compound & symmetry & case & method & remark & WF [eV] \\
\hline
RhNi4 & I4/m & (110) surface, 11.9 Å film & HSE06 & doubtful: the cells may be in different spin or electronic states, so their differences needn't come from the stated change & 4.11 \\
ScZrZn2 & - & thin film exposing the (010) face, film thickness ~14 Å, {110}-oriented with respect to the parent cubic axes & PBEsol & - & 4.02 \\
orthorhombic TiCoGe & Pnma, #62 & (100)-oriented surface, 12.3 Å thick & PBEsol & - & 2.98 \\
hexagonal Ti2TaCu6 & P6/mmm, #191 & (11-20)-oriented surface, 10.9 Å thick & r²SCAN+SOC & - & 4.88 \\
HfZr4Zn & P4/mmm & (110) surface, 8.9 Å film & r2SCAN & - & 3.96 \\
NbS2 (niobium disulfide) & - & free-standing 2D crystal & r2SCAN & - & 5.45 \\
tetragonal Nb5Al3 & I4/mcm, #140 & (101)-oriented surface, 6.8 Å thick & vdW-DF3-opt2 & - & 4.53 \\
tetragonal Sc2TiNbGe2 & P-4m2, #115 & (001)-oriented surface, 7.3 Å thick & r2SCAN & - & 2.69 \\
tetragonal Ga2Al & P4/mmm, #123 & (001)-oriented surface, 12.2 Å thick & r2SCAN & - & 4.46 \\
SrMgAl4 & P6/mmm & (10-10) surface, 4.0 Å film & optB88-vdW & - & 4.65 \\
orthorhombic Nb3Ru & Cmcm, #63 & (001)-oriented surface, 6.8 Å thick & MS-B86bl & - & 4.30 \\
LaCuIn2 & - & thin film exposing the (001) face, thickness: approx. 11 Å, indexing: ordered cell & HSE06 & - & 4.04 \\
rhombohedral WPt5 & R32, #155 & (10-10)-oriented surface, 6.9 Å thick & LDA & - & 5.17 \\
orthorhombic SrAuGa2Sn & Imm2, #44 & (010)-oriented surface, 9.3 Å thick & AM05 & - & 3.50 \\
monoclinic VB3 & C2/m, #12 & (001)-oriented surface, 5.5 Å thick & mBEEF & - & 4.52 \\
hexagonal ScAuIn & P63/mmc, #194 & (11-20)-oriented surface, 9.5 Å thick & HSE06 & - & 4.18 \\
orthorhombic V4NiGa & Cmmm, #65 & (100)-oriented surface, 9.8 Å thick & r²SCAN+rVV10 & - & 4.65 \\
cubic ScTiIrNi & F-43m, #216 & (110)-oriented surface, 4.4 Å thick & LDA & - & 3.40 \\
trigonal FeNiTe & P-3m1, #164 & free-standing 2D crystal, 2-layer & LDA & - & 4.14 \\
MoAl2 & Cmcm & (001) surface, 5.5 Å film & PBEsol & - & 4.41 \\
monoclinic Zr8N3O2 & C2/m, #12 & (110)-oriented surface, 5.5 Å thick & HISS & - & 3.10 \\
MgPtIn & I4mm & (100) surface, 8.7 Å film & rev-vdW-DF2 & - & 4.07 \\
Pb4CdS5 & Immm & (100) surface, 6.1 Å film & HISS & - & 4.61 \\
hexagonal NbMoN2 & P63/mmc, #194 & (11-20)-oriented surface, 7.2 Å thick & r2SCAN & - & 3.81 \\
rhombohedral MgCu2Zn4 & R-3m, #166 & (0001)-oriented surface, 12.4 Å thick & PBEsol & - & 3.98 \\
LaCoPdP2 & - & thin film exposing the (110) face, t_film ≈ 8 Å, surface ∥ parent {100}_tet & optB88-vdW & - & 3.96 \\
orthorhombic Cr3C & Pnma, #62 & (010)-oriented surface, 9.9 Å thick & HSE12s & - & 4.44 \\
L12-ordered AgCu3 & - & (111)-oriented surface, 8.6 Å thick & MS-B86bl & - & 4.60 \\
tetragonal La3Pd2Si2N3 & I4/mmm, #139 & (100)-oriented surface, 3.9 Å thick & r²SCAN+SOC & - & 2.66 \\
MoTe2 & - & Al substituting for Mo in a sheet, 1 in 12 & PBEsol & doubtful & 4.72 \\
monoclinic IrBiP & P21/c, #14 & (110)-oriented surface, 8.6 Å thick & vdW-DF3-opt1 & - & 4.40 \\
Ba3Au & - & thin film exposing the (11-20) face, thickness ~14 Å, Pd replacing the outermost Au atoms & HSE06 & - & 2.28 \\